Simulation summary

According to r²SCAN, SnGa$_{2}$Sr in Pnma, #62 has a Bader volume averaged over Sr sites of 20.7 Å^3, a Bader volume averaged over Ga sites of 25.0 Å^3 and a Bader volume averaged over Sn sites of 30.7 Å^3.